First-principles data

1. PdNb2S6 (space group C2/m), +2.4% biaxial strain in the (010) plane: rVV10 atomic volume 21 Å³/atom